Simulation summary

compound, symmetry, system, method, remark, result
Al7YN8, No. 8, "(021) slab, Al4N3 termination above N, from the bulk band edges", HSE06, -, CBM depth below vacuum 1.90 eV
ZnMnAl4Se8, P-4, "(100) surface, ending in 2 Se (out of 3 Se) over MnAl2, from the bulk band edges", r²SCAN+rVV10, -, E_vac − E_VBM 6.92 eV
Te2SO7, No. 31, "Cl_O defect, site 4b at 0.24 0.91 0.87", r²SCAN+rVV10 with HSE06 band edges, -, number of singly occupied orbitals in the +1 charge state 0.00; number of singly occupied orbitals in the 0 charge state 1; number of singly occupied orbitals in the -1 charge state 0.00
Bi7Ba10Sb3O30, No. 2, "V_Bi defect, site 2i at 0.4 0.8 0.4, in the growth that favours it most", r²SCAN with HSE06 band edges, further charges may be stable, defect formation energy at the valence band maximum (q = -3) 3.23 eV